formula	space group	case	theory	VBM depth below vacuum [eV]
(100)-oriented Sr2Li2CTe surface	Pmn2_1, #31	4.1 Å thick layer	PBE+D3(BJ)	1.25
Bi2Sb2SeSTe4	-	ultrathin sheet	DFT (LDA)	5.40